Q: What does vdW-DF3-opt2 give for Al₆InMgBa₂ (C222, No. 21)?
A: The volume is 24.9 Å³/atom.

Q: What does DFT-PBEsol give for Pt₂TiGe₃ (Pm, No. 6)?
A: The volume is 16.5 Å³/atom.

Q: What does DFT-r2SCAN give for W₃Nb₂Ta (P4/mmm, No. 123)?
A: The volume is 16.8 Å³/atom.

Q: What does PET-OMat-S+D3(BJ) (machine-learned potential) give for TiSHBr (R3m)?
A: The volume is 15.1 Å³/atom.

Q: What does PET-OMAD-S (machine-learned potential) give for LaZn₂Si₂ (P4/mmm, No. 123)?
A: The volume is 18.0 Å³/atom.

Q: What does DFT-HSE06 give for Ru₅Ta (P6̄2m, No. 189)?
A: The volume is 14.0 Å³/atom.

Q: What does PBEsol+U give for TiAg₃LiSe₃S (R3m, No. 160)?
A: The volume is 24.1 Å³/atom.

Task: estimate the DFT-PBEsol result for In₃CuY (Fmm2, No. 42).
Answer: volume 22.0 Å³/atom

Task: estimate the DFT-PBEsol result for TiPtSi (F-43m) (at 8 GPa).
Answer: volume 15.9 Å³/atom

Task: estimate the DFT-r2SCAN result for AlHgSI (P3m1, No. 156).
Answer: volume 30.4 Å³/atom

Q: What does DFT-r2SCAN give for Co₂RuZrC (P4/mmm, No. 123)?
A: The volume is 11.9 Å³/atom.

Task: estimate the DFT-HSE06 result for B₃AlAsSb₃ (R3m, No. 160).
Answer: volume 19.3 Å³/atom

Task: estimate the DFT-HSE06 result for ZnCd₂Se₃ (Cm, No. 8).
Answer: volume 27.0 Å³/atom

Q: What does PET-OMAD-S (machine-learned potential) give for W₅TaTi₂ (C2/m, No. 12) (+4.5% biaxial strain in the (001) plane)?
A: The volume is 16.5 Å³/atom.

Q: What does TPSS give for BiAg₃Se₄ (P4̄3m, No. 215)?
A: The volume is 28.9 Å³/atom.

Q: What does DFT-r2SCAN give for Sc4GaN5 (C2/m)?
A: The volume is 11.0 Å³/atom.

Q: What does AM05 give for YCo2Ge2 (I4/mmm) (+3% biaxial strain in the (001) plane)?
A: The volume is 15.8 Å³/atom.

Task: estimate the DFT-PBEsol result for HfNbWC2 (R3m).
Answer: volume 12.7 Å³/atom

Q: What does DFT-PBEsol give for Mg₂Sb₂O₇ (C2/m, No. 12)?
A: The volume is 13.7 Å³/atom.

Q: What does vdW-DF3-opt2 give for RuO₄ (I4̄2m, No. 121)?
A: The volume is 15.2 Å³/atom.

Q: What does DFT-PBEsol give for AlGa₃P₃N (Pm, No. 6)?
A: The volume is 17.4 Å³/atom.

Q: What does PET-OMat-S (machine-learned potential) give for TiZr₂TaN₄ (Pmm2, No. 25)?
A: The volume is 11.2 Å³/atom.

Task: estimate the MS-B86bl result for Ta2CuAl (I4/mmm).
Answer: volume 15.6 Å³/atom

Q: What does DFT-PBEsol give for Rb4RuO4 (C2/m)?
A: The volume is 20.8 Å³/atom.

Q: What does PET-OMat-S (machine-learned potential) give for AlGa₃N₂P₂ (Cmm2, No. 35)?
A: The volume is 15.7 Å³/atom.

Task: estimate the SevenNet-l3i5 (machine-learned potential) result for SnAg₂CoTe₄ (I4̄2m, No. 121) (remark: not the ground state).
Answer: volume 31.4 Å³/atom

Q: What does Stillinger-Weber (force field) give for HgCd4Se2Te3 (R3m)?
A: The volume is 31.3 Å³/atom.

Q: What does DFT (LDA) give for Al₃ZnSc₂ (R3̄m, No. 166)?
A: The volume is 16.6 Å³/atom.

Task: estimate the DFT-r2SCAN result for PdPt₂Co (P4/mmm, No. 123).
Answer: volume 14.2 Å³/atom

Q: What does DFT-HSE06 give for Al₂Mo₂Ti (P4/mbm, No. 127)?
A: The volume is 15.3 Å³/atom.

Q: What does DFT-r2SCAN give for Ti5ZnAl4 (P4/mmm)?
A: The volume is 15.9 Å³/atom.

Task: estimate the r2SCAN+SOC result for Rb2Au6SiGe (R3m).
Answer: volume 23.9 Å³/atom